Simulation summary

Calculations on wurtzite Ga0.75Sc0.25N with Lu on 16.7% of the cation sites (stress-free, one quasi-random Ga28Sc12Lu8N48 cell) with DFT (LDA) (remark: not checked against measurements) yield a squared thickness-mode coupling factor k_t² of 19.7 %.

With DFT-PBEsol, we obtain for wurtzite GaN alloyed with Zn and Mo at 6.25% and 2.08% of the cation sites, respectively (zero stress, one Ga44Zn3MoN48 special quasirandom structure (SQS)) (remark: not checked against measurements) a squared thickness-mode coupling factor k_t² of 1.4 %.

With DFT-r2SCAN, we obtain for Sb-substituted wurtzite GaN (4.17% cation-site substitution) (zero stress, one Ga46Sb2N48 special quasirandom structure (SQS)) (remark: not checked against measurements; functionals disagree widely) a squared thickness-mode coupling factor k_t² of 0.1 %.

With DFT-PBEsol, we obtain for wurtzite GaN alloyed with Sr and Sn at 4.17% and 4.17% of the cation sites, respectively (zero stress, one Ga44Sr2Sn2N48 special quasirandom structure (SQS)) (remark: not checked against measurements) a squared thickness-mode coupling factor k_t² of 1.8 %.

Calculations on wurtzite AlN with Ca on 33.3% of the cation sites and Ta on 16.7% of the cation sites (stress-free, one quasi-random Al24Ca16Ta8N48 cell) with r2SCAN+rVV10 (remark: this method missed its lab check; functionals disagree widely) yield a squared thickness-mode coupling factor k_t² of 21.7 %.

With DFT (LDA), we obtain for wurtzite GaN with Gd on 33.3% of the cation sites ((0001) film at +2% biaxial strain, one quasi-random Ga32Gd16N48 cell) (remark: not checked against measurements) a squared thickness-mode coupling factor k_t² of 11.9 %.

Calculations on w-GaN with Mg at 6.25% of the metal sites and charge-balancing vacancies at 2.08% of the N sites (zero stress, one Ga45Mg3N47 special quasirandom structure (SQS)) with DFT (LDA) (remark: not checked against measurements) yield a squared thickness-mode coupling factor k_t² of 2.1 %.

Calculations on wurtzite AlN with Zn on 8.33% of the cation sites and Hf on 8.33% of the cation sites ((0001) film at -3% biaxial strain, one quasi-random Al40Zn4Hf4N48 cell) with DFT-PBEsol (remark: the same calculation in r2SCAN+rVV10 missed its lab check) yield a squared thickness-mode coupling factor k_t² of 4.4 %.